{"formula": "O/Ce(111)", "xc": "the mean of r2SCAN and BEEF-vdW", "remark": "may be unconverged", "change in work function at 1/4 ML [eV]": 0.06}